Simulation summary

1. monoclinic Ta$_{3}$MoN$_{4}$ (P2/m), carbon-for-nitrogen substitution (CN) (next to 1 Mo and 5 Ta), substituted fraction x = 1/16: r2SCAN ΔE$_{sub}$ 1.15 eV
2. monoclinic Zr$_{3}$Co$_{4}$Ge$_{4}$ (C2/m), zinc-for-cobalt substitution (ZnCo), substituted fraction x = 1/12: AM05 (remark: doubtful: it includes the strain energy of another functional's geometry) ΔE$_{sub}$ 0.48 eV
3. BaSb3 (C2/m), Sn substituting for Sb (3-fold site), 1 in 24: HSE06 ΔE$_{sub}$ 0.11 eV
4. tau-MnAl (P4/mmm), Lu substituting for Mn, 1 in 16: MACE-MPA-0 (machine-learned potential) (remark: doubtful: it relaxed to a cell whose proportions differ from the given one's by over 8%) ΔE$_{sub}$ 1.28 eV